DFT results

## SiAsS, 2D sheet
HSE12s results
calculated widest gap near the Fermi level: 2.484 eV
calculated gap between filled and empty levels: 2.484 eV

## hexagonal MgCo6SbAs3 (P-6m2), neutral vacancy on the Co sublattice (4-fold site), 33-atom supercell, referenced to the pure elements
MACE-MPA-0 (machine-learned potential) results
defect formation energy: 0.02 eV

## Zr6Co4AgAu (I4/mmm)
MACE-MPA-0 (machine-learned potential) results
energy of formation: -0.28 eV/atom

## monoclinic Sr8RhAu2(010) surface (C2/m), slab thickness = 9.6 Å
HSE06 results
density of states within about 0.2 eV of the Fermi level: 0.504 states/eV per atom

## hexagonal LaNiIn(10-10) surface (P-62m), slab thickness = 6.4 Å
r2SCAN results
surface energy: 1.13 J/m2

## tetragonal U2N2Te(101) surface (I4/mmm), slab thickness = 11.0 Å
LDA results
surface energy: 1.51 J/m2

## rhombohedral Na2AgTlF6 (R3), neutral vacancy on the Tl sublattice, periodic cell with 40 atoms
PBEsol+SOC results
net spin moment of the cell: 2.97 μB
largest spin moment on one atom: 0.534 μB
largest orbital moment on one atom, in size: 0.105 μB

## PtNiPb2O6 (R3), neutral O vacancy (site 2 of 2), 40-atom cell, from the pure elements
HSE06 results
remark: not the ground state; doubtful: it includes the strain energy of another functional's geometry
defect formation energy: 1.74 eV